DFT results

Ga4Sb3Bi in Cc, No. 9
functional: PBE0
remark: doubtful: it includes the strain energy of another functional's geometry
total energy with respect to the Pm-ordered phase: -3.896 meV atom⁻¹

W2NbCN2 in Cm, No. 8, Cm order with 44% unlike pairs
functional: PET-OMat-S (machine-learned potential)
total energy with respect to the Pm-ordered phase: -4.958 meV atom⁻¹

GaAl2BN4 in Fmm2, No. 42
functional: PBE
total energy with respect to the Pm-ordered phase: 0.209 meV atom⁻¹

Cd2SSe in Cm
functional: PBE
total energy with respect to the Pm-ordered phase: 3.048 meV atom⁻¹

Pb8S3Se5 in Pmm2, No. 25
functional: LDA
remark: doubtful: it includes the strain energy of another functional's geometry
total energy with respect to the Pm-ordered phase: -1.527 meV atom⁻¹

HfTi3Si4 in P21/m, P21/m order with 30% unlike pairs
functional: PET-MAD-S 1.6 (machine-learned potential)
total energy with respect to the Pm-ordered phase: 0.901 meV atom⁻¹

Sn4SSe3 in Cc, No. 9
functional: rVV10
remark: doubtful: the k-mesh, or the interpolation on it, may be too coarse
total energy with respect to the Pm-ordered phase: -0.386 meV atom⁻¹

MgZn3O4 (magnesium zinc oxide) in P1, No. 1, Cm order with 42% unlike pairs
functional: RPBE
remark: doubtful: it includes the strain energy of another functional's geometry
total energy with respect to the Pm-ordered phase: 0.081 meV atom⁻¹

Mg4SSe3 in Cm, No. 8, Cm order with 46% unlike pairs
functional: MACE-MPA-0 (machine-learned potential)
total energy with respect to the Pm-ordered phase: -0.137 meV atom⁻¹

HfWO5 (hafnium tungsten oxide) in C2/m, No. 12, Cm order with 71% unlike pairs
functional: PBEsol
remark: doubtful
total energy with respect to the Pm-ordered phase: -39.01 meV atom⁻¹

Bi3SbTe6 in C2/m, No. 12
functional: r2SCAN+rVV10
remark: doubtful: it includes the strain energy of another functional's geometry
total energy with respect to the Pm-ordered phase: -0.800 meV atom⁻¹

Bi2Sb2Se3STe2 in R3m
functional: HSE06
remark: doubtful: it includes the strain energy of another functional's geometry
total energy with respect to the Pm-ordered phase: -2.159 meV atom⁻¹